r2SCAN run on alpha-strontium monouranate finished: area-averaged γ of the equilibrium crystal shape (ECS) = 0.70 J/m², relative area of the most exposed facet family in the Wulff construction = 93 %, Wulff shape flatness = 1, elongation ratio of the Wulff shape = 1.8, sphericity of the equilibrium crystal shape = 0.79, formation energy of a 5 nm nanoparticle = -3.360 eV atom⁻¹
r2SCAN run on Ta₂N₃F (C2/m, No. 12) finished: area-averaged γ of the equilibrium crystal shape (ECS) = 0.64 J/m², relative area of the most exposed facet family in the Wulff construction = 56 %, Wulff shape flatness = 2.16, elongation ratio of the Wulff shape = 1.37, sphericity of the equilibrium crystal shape = 0.75, formation energy of a 5 nm nanoparticle = -1.598 eV atom⁻¹
r2SCAN run on Ba5Nb4O15 (P-3m1) finished: area-averaged γ of the equilibrium crystal shape (ECS) = 0.86 J/m², relative area of the most exposed facet family in the Wulff construction = 27 %, Wulff shape flatness = 1.34, elongation ratio of the Wulff shape = 1, sphericity of the equilibrium crystal shape = 0.93, formation energy of a 5 nm nanoparticle = -3.110 eV atom⁻¹
r2SCAN run on TaVO₁₀P₂ (P4/n, No. 85) finished: area-averaged γ of the equilibrium crystal shape (ECS) = 0.57 J/m², relative area of the most exposed facet family in the Wulff construction = 70 %, Wulff shape flatness = 4.41, elongation ratio of the Wulff shape = 1, sphericity of the equilibrium crystal shape = 0.63, formation energy of a 5 nm nanoparticle = -2.508 eV atom⁻¹
r2SCAN run on TaSc₃N₄ (Pm3̄m, No. 221) finished: area-averaged γ of the equilibrium crystal shape (ECS) = 1.48 J/m², Wulff shape flatness = 1, elongation ratio of the Wulff shape = 1, formation energy of a 5 nm nanoparticle = -1.824 eV atom⁻¹
r2SCAN run on barium zinc fluoride (BaZnF₄) (Cmc2₁, No. 36) finished: area-averaged γ of the equilibrium crystal shape (ECS) = 0.51 J/m², relative area of the most exposed facet family in the Wulff construction = 43 %, Wulff shape flatness = 1.43, elongation ratio of the Wulff shape = 1.33, formation energy of a 5 nm nanoparticle = -3.342 eV atom⁻¹
r2SCAN run on KSb(PO4)2 (R-3) finished: area-averaged γ of the equilibrium crystal shape (ECS) = 0.50 J/m², relative area of the most exposed facet family in the Wulff construction = 58 %, Wulff shape flatness = 2.77, elongation ratio of the Wulff shape = 1, sphericity of the equilibrium crystal shape = 0.74, formation energy of a 5 nm nanoparticle = -2.103 eV atom⁻¹
r2SCAN run on rock-salt hafnium(III) nitride (Fm3̄m, No. 225) finished: area-averaged γ of the equilibrium crystal shape (ECS) = 1.76 J/m², relative area of the most exposed facet family in the Wulff construction = 69 %, Wulff shape flatness = 1, elongation ratio of the Wulff shape = 1, formation energy of a 5 nm nanoparticle = -1.702 eV atom⁻¹
r2SCAN run on BaSrO2 (P4/mmm) finished: area-averaged γ of the equilibrium crystal shape (ECS) = 0.39 J/m², relative area of the most exposed facet family in the Wulff construction = 61 %, Wulff shape flatness = 1.29, elongation ratio of the Wulff shape = 1, sphericity of the equilibrium crystal shape = 0.80, formation energy of a 5 nm nanoparticle = -2.767 eV atom⁻¹
r2SCAN run on neptunium(VI) oxide (NpO₃) (I4/mcm, No. 140) finished: area-averaged γ of the equilibrium crystal shape (ECS) = 0.43 J/m², relative area of the most exposed facet family in the Wulff construction = 67 %, Wulff shape flatness = 1, elongation ratio of the Wulff shape = 1, sphericity of the equilibrium crystal shape = 0.81, formation energy of a 5 nm nanoparticle = -2.899 eV atom⁻¹
r2SCAN run on AlGaF₆ (R3̄, No. 148) finished: area-averaged γ of the equilibrium crystal shape (ECS) = 0.99 J/m², relative area of the most exposed facet family in the Wulff construction = 36 %, Wulff shape flatness = 1, elongation ratio of the Wulff shape = 1.01, sphericity of the equilibrium crystal shape = 0.95, formation energy of a 5 nm nanoparticle = -3.295 eV atom⁻¹
r2SCAN run on Sn₂Ni₉Te₂ (I4mm, No. 107) finished: area-averaged γ of the equilibrium crystal shape (ECS) = 0.74 J/m², relative area of the most exposed facet family in the Wulff construction = 60 %, Wulff shape flatness = 3.54, elongation ratio of the Wulff shape = 1, sphericity of the equilibrium crystal shape = 0.73, formation energy of a 5 nm nanoparticle = -0.031 eV atom⁻¹
r2SCAN run on CuNdO₂ (P6₃/mmc, No. 194) finished: area-averaged γ of the equilibrium crystal shape (ECS) = 0.89 J/m², relative area of the most exposed facet family in the Wulff construction = 47 %, Wulff shape flatness = 1, elongation ratio of the Wulff shape = 1.6, sphericity of the equilibrium crystal shape = 0.91, formation energy of a 5 nm nanoparticle = -2.324 eV atom⁻¹
r2SCAN run on PbCu₂ScP₂ (P3̄m1, No. 164), face: (0 0 1) finished: area-averaged γ of the equilibrium crystal shape (ECS) = 0.62 J/m², Wulff shape flatness = 2.24, elongation ratio of the Wulff shape = 1, sphericity of the equilibrium crystal shape = 0.81, formation energy of a 5 nm nanoparticle = -0.493 eV atom⁻¹, contribution of {0001} to the surface area of the equilibrium crystal shape (ECS) = 42 %
r2SCAN run on Rb₂B₉C₂N₇ (Amm2, No. 38) finished: area-averaged γ of the equilibrium crystal shape (ECS) = 0.61 J/m², relative area of the most exposed facet family in the Wulff construction = 71 %, Wulff shape flatness = 5.84
r2SCAN run on CuTmO₂ (P6₃/mmc, No. 194) finished: area-averaged γ of the equilibrium crystal shape (ECS) = 1.13 J/m², relative area of the most exposed facet family in the Wulff construction = 56 %, Wulff shape flatness = 1, elongation ratio of the Wulff shape = 1.69, sphericity of the equilibrium crystal shape = 0.89, formation energy of a 5 nm nanoparticle = -2.539 eV atom⁻¹
r2SCAN run on HfLi₂N₂ (P3̄m1, No. 164) finished: area-averaged γ of the equilibrium crystal shape (ECS) = 0.84 J/m², relative area of the most exposed facet family in the Wulff construction = 51 %, Wulff shape flatness = 2.27, elongation ratio of the Wulff shape = 1, sphericity of the equilibrium crystal shape = 0.76, formation energy of a 5 nm nanoparticle = -1.275 eV atom⁻¹
r2SCAN run on Er₂LiNS₂ (P3̄m1, No. 164) finished: area-averaged γ of the equilibrium crystal shape (ECS) = 0.61 J/m², relative area of the most exposed facet family in the Wulff construction = 60 %, Wulff shape flatness = 1.48, elongation ratio of the Wulff shape = 1, sphericity of the equilibrium crystal shape = 0.86, formation energy of a 5 nm nanoparticle = -1.929 eV atom⁻¹
r2SCAN run on NaCl-type lanthanum monosulphide finished: area-averaged γ of the equilibrium crystal shape (ECS) = 0.64 J/m², relative area of the most exposed facet family in the Wulff construction = 100 %, Wulff shape flatness = 1, elongation ratio of the Wulff shape = 1, formation energy of a 5 nm nanoparticle = -2.284 eV atom⁻¹
r2SCAN run on BaSiN2 (Cmce) finished: area-averaged γ of the equilibrium crystal shape (ECS) = 0.93 J/m², relative area of the most exposed facet family in the Wulff construction = 50 %, Wulff shape flatness = 2.26, elongation ratio of the Wulff shape = 1.16, sphericity of the equilibrium crystal shape = 0.80, formation energy of a 5 nm nanoparticle = -1.240 eV atom⁻¹
r2SCAN run on Al₂Li₂CO₂ (R3̄m, No. 166) finished: area-averaged γ of the equilibrium crystal shape (ECS) = 0.79 J/m², relative area of the most exposed facet family in the Wulff construction = 53 %, Wulff shape flatness = 1.65, elongation ratio of the Wulff shape = 1, sphericity of the equilibrium crystal shape = 0.81, formation energy of a 5 nm nanoparticle = -1.633 eV atom⁻¹